Crystal; System; Method; Remark; Result
interstitial oxygen in an a-Al2O3 stack contacted on both sides by TiN(001) electrodes; N = 8.6×10¹³ cm⁻², inside the electrode at 2.1 Å from interface 1; r²SCAN; "one site in one model; the defect moves or rebonds away from this site; includes a wider rearrangement of the stack; only its sign was checked against measurements"; electron Schottky barrier shift (positive if the effective work function rises) -0.08 eV
bare (0001)-oriented β-Si3N4 surface; "surface Si atom (bonded to 3 N, and to O of the adsorbate; 0.3 Å below the adsorbate-free surface's top heavy atom; Si-N 1.70 to 1.76 Å, Si-adsorbate O 1.65 Å) beside intact adsorbed Si(OEt)4, at a coverage of 0.67/nm²"; PBEsol ΔSCF on r2SCAN+rVV10 geometries; "its lab check passed, but had no case like this; the surface is metastable, as it has a lower form; partly dissociated, with a bond stretched by over 18%"; "binding energy E_b of the silicon 2p3/2 level with respect to the vacuum level of the surface without adsorbates (calibrated to one measured line) 107.65 eV; Si 2p3/2 relative binding energy (substrate line set to zero) 0.93 eV"
orthorhombic (Pca2_1) Hf0.5Zr0.5O2(001) ferroelectric capacitor with W(110) electrodes at zero bias; 8 cation planes thick, ordered alloy, bcc W strained to fit the film, abrupt single-domain model, polarization counted from cubic fluorite, with Mo in place of the metal of the electrode's first plane at its top interface, polarized toward the top interface, planes counted from the interface that the polarization points away from; r2SCAN+rVV10; not checked against measurements; "local density of states at the Fermi energy in cation plane 1 0.11 per eV per cation; local density of states at the Fermi energy in cation plane 2 0.0068 per eV per cation; local density of states at the Fermi energy in cation plane 3 0.00034 per eV per cation; local density of states at the Fermi energy in cation plane 4 2.9e-05 per eV per cation; local density of states at the Fermi energy in cation plane 5 6e-05 per eV per cation; local density of states at the Fermi energy in cation plane 6 0.00081 per eV per cation"
the reaction AlCl3* → AlCl2* + Cl* on Al/Ir-terminated IrAl(110) precovered with 15.6 Ir per nm²; 1.02 nm² cell; rev-vdW-DF2; -; "Al-Cl bond length in the transition state (breaking bond) 2.73 Å; imaginary frequency of the transition state (magnitude, rigid slab) 81 1/cm; q_Bader(ads) at the TS 0.37 e; zero-point energy contribution to the forward activation barrier -0.01 eV"
(100)-oriented Si0.5Ge0.5 in the 2×1 dimer reconstruction with one chemisorbed H at every dimer atom; "N atom (in C4H13N2Si; bonded to 2 C and Si; one of 2 alike) of the adsorbed product of the step Si-H* + SiH(NMe2)3 → Si-SiH(NMe2)2* + HNMe2, at a coverage of 0.82/nm²"; r2SCAN ΔSCF on r2SCAN+rVV10 geometries; "not checked against measurements; one random arrangement of the alloy; the product may have lower forms"; "N 1s BE shift relative to N coordinated to 2 C and one Si in tris(dimethylamino)silane (TDMAS) vapor -0.88 eV; initial-state N 1s CLS (ref.: N bonded to 2 C and Si in gas-phase TDMAS, SiH(NMe2)3) 0.70 eV; final-state effect in the N 1s core-level binding energy shift with respect to N coordinated to 2 C and Si in gas-phase 3DMAS -1.58 eV"
amorphous indium gallium zinc oxide with an atomic ratio of In:Ga:Zn = 3:2:1; "O atom (bonded to 3 In and 1 Ga; 3.78 Å from the defect) at interstitial H (charge -1; as a hydroxyl; nearest metals Ga at 2.4 Å, Ga at 2.5 Å, Zn at 2.5 Å, In at 2.7 Å and In at 2.7 Å)"; LAK on r2SCAN geometries; "such values missed their lab check; a learned potential made the glass; it may ionize in a larger cell; metals trap two of the electrons, and in HSE06 such forms are almost never as stable as charge +1; the sign means little, as η is near 1"; oxygen-17 quadrupolar coupling C_Q -1.36 MHz
bare tetragonal SrTiO3(001), SrO-ended; ordered monolayer of the phosphonic acid C6H7O3P (R-PO(OH)2 → RPO3H* + H*, R = phenyl, H* on a surface anion); r2SCAN+rVV10 on rev-vdW-DF2 geometries; "not checked against measurements; a small difference, which magnifies errors; at one density or more, protons moved, so the layer isn't quite the equation's product"; reaction energy ΔE_r per molecule inserted into the monolayer (from 3.30 to 4.95 molecules/nm², negative if downhill) -2.8 eV
an Al vacancy near the interface of Al2O3 on Al0.25Ga0.75N(0001); 6.0 Å into the Al0.25Ga0.75N from interface 1, the Ga face, (0001), of Al0.25Ga0.75N against Al2O3, at a site bonded to 4 N; HISS; "one site in one model; a metastable level in HSE06; the defect moves or rebonds away from this site; a broken-symmetry spin state; the same calculation in HSE06 missed its lab check"; trap energy E_T − E_V for the +2/+1 transition, with respect to the Al0.25Ga0.75N valence band 1.02 eV